| Formula | System | Method | Remark | Result |
|---|---|---|---|---|
| AlH3(N(CH3)3) adsorbed on Al-terminated Al3Ta(110) | - | rev-vdW-DF2 | - | shortest bond from adsorbate Al to surface Al 2.68 Å; shortest Al-Ta distance (adsorbate Al, surface Ta) 2.71 Å; shortest H-Al distance (adsorbate H, surface Al) 1.70 Å; intra-adsorbate Al–N bond length 2.11 Å; intra-adsorbate C–N bond length 1.49 Å; longest Al-H bond length in the adsorbate 2.02 Å |
| Al(CH3CH(CH3)O)(N(CH3)2)2 adsorbed on Al-terminated γ-TiAl(110) | - | rev-vdW-DF2 | - | shortest bond from adsorbate Al to surface Al 2.66 Å; shortest Al-Ti distance (adsorbate Al, surface Ti) 2.81 Å; shortest O-Al distance (adsorbate O, surface Al) 1.91 Å; shortest N-Al distance (adsorbate N, surface Al) 2.10 Å; C–C bond length in the adsorbate 1.52 Å; intra-adsorbate Al–O bond length 1.87 Å |
| Al(acac) adsorbed on Al-terminated θ-CuAl2(001) precovered with 10.9 O per nm² | 1.46 nm² cell, acac: acetylacetonate | rev-vdW-DF2 | the surface itself rearranges; the layer rearranges into a lower form than its reference; may include a further rebuilding of the surface | shortest bond from adsorbate Al to surface Al 2.62 Å; maximum C–C bond distance in the adsorbate 1.49 Å; intra-adsorbate Al–O bond length 1.78 Å; intra-adsorbate C–O bond length 1.31 Å |
| surface fragment Al(Me-amd)(CH3)2 on the Al/Sc-terminated (111) face of Al3Sc | Me-amd: N,N'-dimethylacetamidinate | rev-vdW-DF2 | - | shortest bond from adsorbate Al to surface Al 2.85 Å; shortest Al-Sc distance (adsorbate Al, surface Sc) 3.06 Å; shortest N-Sc distance (adsorbate N, surface Sc) 2.40 Å; shortest N-Al distance (adsorbate N, surface Al) 2.00 Å; longest Al-C bond length in the adsorbate 2.00 Å; intra-adsorbate Al–N bond length 2.06 Å |
| AlHCl2 adsorbed on Al-terminated Al3Ti(110) | - | rev-vdW-DF2 | - | shortest bond from adsorbate Al to surface Al 2.62 Å; shortest Al-Ti distance (adsorbate Al, surface Ti) 2.66 Å; shortest Cl-Al distance (adsorbate Cl, surface Al) 2.59 Å; shortest H-Al distance (adsorbate H, surface Al) 1.75 Å; intra-adsorbate Al–Cl bond length 2.26 Å; intra-adsorbate Al–H bond length 1.79 Å |
| AlI2* on Al-terminated RuAl(100) | - | rev-vdW-DF2 | - | shortest bond from adsorbate Al to surface Al 2.58 Å; shortest I-Al distance (adsorbate I, surface Al) 2.88 Å; longest Al-I bond length in the adsorbate 2.74 Å |